We ran PBE0 on a neutral interstitial He atom in rhombohedral Ba₂O₈P₂Sr (space group R3̄m, rhombohedral) (26 atoms per supercell) and found that its computed largest eigenvalue gap in the neighborhood of the Fermi level is 8.005 eV and its computed energy gap between occupied and unoccupied states is 8.005 eV.

When the (100) surface of cubic GeTe (space group Fm-3m) (12.0 Å film) is calculated with DFT-PBEsol, the ionization potential is 4.21 eV.

We ran DFT-PBE on orthorhombic Ge₆MoW₂ (space group C222, orthorhombic) and found that its atomic volume is 15.5 Å3/atom.

When the (10-10) surface of wurtzite CdSe (space group P63mc) (11.2 Å film) is calculated with DFT-PBE, the CBM depth below vacuum is 4.46 eV. Experimentally, CdSe (wurtzite, P63mc) has an electron affinity of 4.95 eV (300 K).

We ran PBE+D3(BJ) on an As atom occupying a S lattice site in rhombohedral In₂SSe (space group R3m, rhombohedral) (substituted fraction x = 1/7) and found that its computed largest eigenvalue gap in the neighborhood of the Fermi level is 0.221 eV and its computed energy gap between occupied and unoccupied states is 0.000 eV.

When a zinc-blende GeSi(110) slab (space group F4̄3m, cubic) (film thickness: 7.8 Å, termination: H) is calculated with optB88-vdW, the ionization potential is 4.71 eV.

We ran vdW-DF-C09 on IrSi2 (space group Fm-3m) and found that its D(E) averaged from about 0.2 eV below to about 0.2 eV above EF is 0.342 states/eV per atom and its mean Fermi velocity ⟨vF⟩ is 8.171 10⁵ m/s.

We ran DFT-PBE on a freestanding sheet of Ge₃H (H → Cl in the outermost H layer) and found that its work function Φ is 5.86 eV.

When a tetragonal cobalt distannide(101) slab (space group I4/mcm, tetragonal) (10.2 Å thick film) is calculated with DFT-PBE, the work function Φ is 4.29 eV.

When a Cl atom occupying a Se lattice site in pyrite-type zinc diselenide (substituted fraction x = 1/16) is calculated with DFT-PBE (remark: doubtful), the net magnetic moment of the simulation cell (spin only) is 0.428 μ_B and the highest spin moment of any atom is 0.146 μ_B.

When a Ga atom occupying a Sn lattice site in romarchite (stannous oxide) (-0.75% biaxial strain in the (001) plane, 1/16 doping) is calculated with DFT-r2SCAN (remark: doubtful: it includes the strain energy of another functional's geometry), the energy of substitution is 0.48 eV.

We ran SCAN on tetragonal CoNiSi₄ (space group P4/mmm, tetragonal) and found that its D(E) averaged from about 0.4 eV below to about 0.4 eV above EF is 0.172 states/eV per atom.

When the (110) surface of AlInGaPSb2 (space group C2221) (17.2 Å film) is calculated with PBE0@PBE, the computed band gap is 1.92 eV.

When a tetragonal zirconium germanate(001) slab (space group I4₁/a, tetragonal) (10.5 Å thick film) is calculated with WC, the CBM depth below vacuum is 3.58 eV.

We ran PBE+D3(BJ) on monoclinic HfS₄Zr (space group C2/m, monoclinic) and found that its formation energy is -1.68 eV atom⁻¹.

We ran DFT-PBEsol on an orthorhombic N₃Ti₂Zr(010) slab (space group Immm, orthorhombic) (6.6 Å thick film) and found that its D(E) averaged from about 0.2 eV below to about 0.2 eV above EF is 0.407 states/eV per atom.